r2SCAN+rVV10 predicts that B4N3P (Amm2) has a cell volume per atom of 11 Å3/atom.
PBE predicts that Fe3Co4Ni5 intermetallic (Pmmm) has a magnetic moment of 1.5 μ_B/atom.